Formula; Space group; Functional; Result
silver hexafluoroantimonate(V); P-31c, No. 163; r2SCAN; "EFG Vzz (F) 15.9 ×10²¹ V/m²; electric field gradient asymmetry η at the fluorine nucleus 0.09"
RbPu3F10; C2/m; r²SCAN+U; "EFG Vzz (Rb) -0.135 ×10²¹ V/m²; electric field gradient asymmetry η at the rubidium nucleus 0.64; unsigned quadrupole coupling constant (QCC) of Rb 0.437 MHz; highest NQR transition frequency for Rb 0.233 MHz"